{"compound": "gas-phase reaction WCl5 + SiH4 → WHCl4 + SiH3Cl", "method": "PBE0-D3(BJ)", "remark": "not checked against measurements; spin-orbit coupling is treated only roughly", "ΔH(298 K) of reaction [kJ/mol]": 5.8, "ΔS(298 K, 1 bar) for the reaction [J/(mol K)]": 35}
{"compound": "gas-phase silylation Ir(MeCp)(chd) + SiH4 → Ir(SiH3)(chd) + MeCpH", "system": "MeCpH: 1-methylcyclopentadiene, chd: 1,3-cyclohexadiene", "method": "PW6B95-D3(BJ)//ωB97X-D3(BJ)", "remark": "not checked against measurements", "molar reaction enthalpy ΔrH at T = 298 K [kJ/mol]": 206.0}
{"compound": "the gas-phase reaction V(NMe2)4 + HF → VF(NMe2)3 + HNMe2", "method": "r2SCAN-D4//PBE0-D3(BJ)", "remark": "not checked against measurements", "ΔH(298 K) of reaction [kJ/mol]": -81.9}
{"compound": "the gas-phase reaction Cu(acac)2 → Cu(acac)(CH3) + CH3C(O)CHCO", "system": "acac: acetylacetonate", "method": "r2SCAN+rVV10//PBE0-D3(BJ)", "remark": "not checked against measurements", "enthalpy change for the reaction at 298 K [kJ/mol]": 262.2}
{"compound": "the gas-phase ligand exchange Pt(CH3)2(CO)2 + Si2H6 → PtH(CH3)(CO)2 + CH3SiH2SiH3", "method": "r2SCAN-D4//ωB97X-D3(BJ)", "remark": "not checked against measurements", "molar reaction enthalpy ΔrH at T = 298 K [kJ/mol]": -39.3}
{"compound": "gas-phase reaction AlH(CH3)I → AlH(CH3) + I", "method": "CCSD(T)//PBE0-D3(BJ)", "remark": "not checked against measurements", "enthalpy change for the reaction at 298 K [kJ/mol]": 358.2}
{"compound": "gas-phase reaction CoCl2 → CoCl + Cl", "method": "CCSD(T)//PBE0-D3(BJ)", "remark": "a large T1 diagnostic", "enthalpy change for the reaction at 298 K [kJ/mol]": 427.7}
{"compound": "ligand-exchange pathway from SiCl4 + BH3 to SiHCl3 + BH2Cl in the gas phase", "method": "PBE0-D3(BJ)//ωB97X-D3(BJ)", "remark": "not checked against measurements", "molar reaction enthalpy ΔrH at T = 298 K [kJ/mol]": -15.5}
{"compound": "gas-phase reaction Al(CH3CH(CH2)CH3)2(N(CH3)2) → Al(CH3CH(CH2)CH2)(CH3CH(CH2)CH3) + HN(CH3)2", "method": "optB88-vdW//PBE0-D3(BJ)", "remark": "not checked against measurements", "enthalpy change for the reaction at 298 K [kJ/mol]": 192.1}
{"compound": "gas-phase reaction WO3 → WO2 + O", "method": "rev-vdW-DF2//PBE0-D3(BJ)", "remark": "not checked against measurements", "enthalpy change for the reaction at 298 K [kJ/mol]": 637.5}
{"compound": "abstraction SnCl2(g) + H(g) → SnCl(g) + HCl(g)", "method": "ωB97M-V//ωB97X-D3(BJ)", "molar reaction enthalpy ΔrH at T = 298 K [kJ/mol]": -35.2, "ΔG_rxn (100 °C, 1 bar) [kJ/mol]": -43.0, "ΔG_rxn (200 °C, 1 bar) [kJ/mol]": -44.9, "ΔG_rxn (300 °C, 1 bar) [kJ/mol]": -46.5, "ΔG_rxn (400 °C, 1 bar) [kJ/mol]": -48.0}
{"compound": "gas-phase reaction Al(CH3CH(CH2)CH3)2(CH3O) → Al(CH3CH(CH2)CH3)2 + CH3O", "method": "RPBE//PBE0-D3(BJ)", "remark": "not checked against measurements", "enthalpy change for the reaction at 298 K [kJ/mol]": 417.5}
{"compound": "gas-phase reaction Al(C2H5)3 → AlH(C2H5)2 + C2H4", "method": "optB88-vdW//PBE0-D3(BJ)", "remark": "the same calculation in ωB97M-V missed its lab check", "enthalpy change for the reaction at 298 K [kJ/mol]": 110.9}
{"compound": "gas-phase reaction CH3N(CH3)CH2CH2NCH2 → CH3N(CH3)CHCH2 + CH2NH", "method": "r2SCAN+rVV10//PBE0-D3(BJ)", "remark": "not checked against measurements", "enthalpy change for the reaction at 298 K [kJ/mol]": 55.9}
{"compound": "gas-phase reaction SnBr4 + H2S → SnBr3(SH) + HBr", "method": "ωB97M-V//PBE0-D3(BJ)", "remark": "not checked against measurements", "ΔH(298 K) of reaction [kJ/mol]": 34.3, "G(products) − G(reactants) at 298 K and 1 bar [kJ/mol]": 28, "G(products) − G(reactants) at 500 K and 1 bar [kJ/mol]": 23, "G(products) − G(reactants) at 700 K and 1 bar [kJ/mol]": 19}
{"compound": "the gas-phase oxidative addition Co(CO)3 + H2 → CoH2(CO)3", "method": "CCSD(T)//ωB97X-D3(BJ)", "remark": "the same calculation in ωB97M-V missed its lab check on transition metals' reaction enthalpies; a large T1 diagnostic; a species has a lower, rearranged form; the path may end in a higher isomer of the product", "molar reaction enthalpy ΔrH at T = 298 K [kJ/mol]": -8.6}
{"compound": "gas-phase reaction SiH3CH3 → SiHCH3 + H2", "method": "r2SCAN+rVV10//PBE0-D3(BJ)", "remark": "not checked against measurements", "enthalpy change for the reaction at 298 K [kJ/mol]": 250.9}
{"compound": "the gas-phase silylation Cu(Me-amd) + Si2H6 → Cu(SiH3) + SiH3N(C(CH3)(NCH3))(CH3)", "system": "Me-amd: N,N'-dimethylacetamidinate", "method": "PW6B95-D3(BJ)//ωB97X-D3(BJ)", "remark": "not checked against measurements", "molar reaction enthalpy ΔrH at T = 298 K [kJ/mol]": -65.8}
{"compound": "ligand-exchange pathway from Ta(CH3)3Cl2 + Si2H6 to TaH(CH3)2Cl2 + CH3SiH2SiH3 in the gas phase", "method": "CCSD(T)//ωB97X-D3(BJ)", "remark": "not checked against measurements", "molar reaction enthalpy ΔrH at T = 298 K [kJ/mol]": 1.7}
{"compound": "gas-phase addition of CH3OH to VOCl3 to form V(CH3O)(OH)Cl3", "method": "PBE0-D3(BJ)//ωB97X-D3(BJ)", "remark": "not checked against measurements", "molar reaction enthalpy ΔrH at T = 298 K [kJ/mol]": 38.5}
{"compound": "the gas-phase reaction Ba(OiPr)2 → Ba(OH)(OiPr) + propene", "method": "r2SCAN-D4//PBE0-D3(BJ)", "remark": "not checked against measurements", "ΔH(298 K) of reaction [kJ/mol]": 68.2}
{"compound": "gas-phase reaction Ge(NEtMe)2 → Ge(NHMe)(NEtMe) + C2H4", "method": "CCSD(T)//PBE0-D3(BJ)", "remark": "not checked against measurements", "ΔH(298 K) of reaction [kJ/mol]": 67.1}
{"compound": "gas-phase reaction Co(tmeda)Cl2 → CoCl2 + tmeda", "system": "tmeda: tetramethylethylenediamine", "method": "ωB97M-V//PBE0-D3(BJ)", "remark": "not checked against measurements; unsure, as CCSD(T) disagrees", "enthalpy change for the reaction at 298 K [kJ/mol]": 213.7}
{"compound": "gas-phase reaction Ru(CH2CHCH2)2(cod) → Ru(CH2CHCH2)2 + cod", "system": "cod: 1,5-cyclooctadiene", "method": "r2SCAN-D4//PBE0-D3(BJ)", "remark": "not checked against measurements; a ground state's spin is unsure", "enthalpy change for the reaction at 298 K [kJ/mol]": 240.1}
{"compound": "gas-phase insertion Si(CH3)3(N(CH3)2) + SiH2 → CH3N(CH3)Si(CH3)2SiH2CH3", "method": "PW6B95-D3(BJ)//ωB97X-D3(BJ)", "molar reaction enthalpy ΔrH at T = 298 K [kJ/mol]": -220.1}
{"compound": "gas-phase reaction Mo((CH3)3CN)2Cl2 → Mo((CH3)3CN)2Cl + Cl", "method": "CCSD(T)//PBE0-D3(BJ)", "remark": "not checked against measurements", "enthalpy change for the reaction at 298 K [kJ/mol]": 402.0}
{"compound": "gas-phase reaction SiI2(CH3)2 → SiI(CH3)2 + I", "method": "r2SCAN-D4//PBE0-D3(BJ)", "enthalpy change for the reaction at 298 K [kJ/mol]": 302.8}
{"compound": "gas-phase reaction Se(SiMe3)2 + HF → Se(SiMe3)F + SiHMe3", "method": "ωB97M-V//PBE0-D3(BJ)", "remark": "not checked against measurements", "ΔH(298 K) of reaction [kJ/mol]": 187.1, "G(products) − G(reactants) at 298 K and 1 bar [kJ/mol]": 175, "G(products) − G(reactants) at 500 K and 1 bar [kJ/mol]": 166, "G(products) − G(reactants) at 700 K and 1 bar [kJ/mol]": 158}
{"compound": "gas-phase reaction IrF5 + SiH4 → IrHF4 + SiH3F", "method": "ωB97M-V//PBE0-D3(BJ)", "remark": "not checked against measurements; spin-orbit coupling is treated only roughly; a ground state's spin is unsure", "ΔH(298 K) of reaction [kJ/mol]": -278.3, "G(products) − G(reactants) at 298 K and 1 bar [kJ/mol]": -280, "G(products) − G(reactants) at 500 K and 1 bar [kJ/mol]": -282, "G(products) − G(reactants) at 700 K and 1 bar [kJ/mol]": -284}
{"compound": "gas-phase formation of CH3N(CH3)SiH2SiCl3 and H2 from SiH3N(CH3)2 and SiHCl3 by silylation", "method": "ωB97M-V//ωB97X-D3(BJ)", "remark": "not checked against measurements", "molar reaction enthalpy ΔrH at T = 298 K [kJ/mol]": 7.4, "ΔG_rxn (100 °C, 1 bar) [kJ/mol]": 25.4, "ΔG_rxn (200 °C, 1 bar) [kJ/mol]": 30.9, "ΔG_rxn (300 °C, 1 bar) [kJ/mol]": 36.2, "ΔG_rxn (400 °C, 1 bar) [kJ/mol]": 41.4}
{"compound": "ligand-exchange pathway from IrCl(CO)3 + Zn(C2H5)2 to Ir(C2H5)(CO)3 + Zn(C2H5)Cl in the gas phase", "method": "PW6B95-D3(BJ)//ωB97X-D3(BJ)", "remark": "not checked against measurements", "molar reaction enthalpy ΔrH at T = 298 K [kJ/mol]": -47.3}
{"compound": "the gas-phase reaction Zn(C2H5)(hfac) → ZnH(hfac) + C2H4", "system": "hfac: hexafluoroacetylacetonate", "method": "PBE0-D3(BJ)", "remark": "the same calculation in ωB97M-V missed its lab check", "enthalpy change for the reaction at 298 K [kJ/mol]": 115.0, "reaction entropy change, ΔSr, at 298 K and 1 bar [J/(mol K)]": 144}